Calculated properties

At the r²SCAN level, Mo2Ru4AgAl [R-3m] (in the Mo2Ru4CuAl lattice) shows a mean distance to the nearest neighbour of 2.552 Å and a mean distance from the Ag site to its 14 nearest neighbours of 2.816 Å.